Calculated properties

Task: estimate the HSE06@PBE result for monoclinic lithium silver chloride LiAg3Cl4 (C2/m).
Answer: computed Eg (direct) 2.949 eV

Q: What does SevenNet-0 (machine-learned potential) give for Sc3In2N5 (R-3m)?
A: The second-order elastic constant C44 is 76.70 GPa.

Q: What does PBEsol give for a (100) surface slab of Pt3Au2Cu intermetallic (about 9 Å thick, orientation given in the ordered crystal's axes, with indium in place of the outermost gold) (remark: doubtful)?
A: The density of electronic states g(E) within roughly 0.2 eV on either side of the Fermi level is 0.575 states/eV per atom.

Q: What does PBEsol give for an orthorhombic cobalt nickel silicide CoNiSi2(010) slab (Pmc21) (t_film = 11.5 Å)?
A: The electron work function is 4.2 eV.